Computed values

cubic F3 Ga1 Rb1 [Fm-3m, no. 225]
functional: DFT-r2SCAN
volume: 16.7 Å³/atom

triclinic Cu15 Hg1 La1 O64 Sr39 [P1, no. 1]
functional: r2SCAN+U
volume: 14.3 Å³/atom

monoclinic Ho1 Na1 O6 Ti2 [P2_1/m, no. 11]
functional: DFT-r2SCAN
volume: 10.9 Å³/atom

Ni2Pt4AgAu3 [C2/m]
functional: r2SCAN+rVV10
volume: 15.0 Å³/atom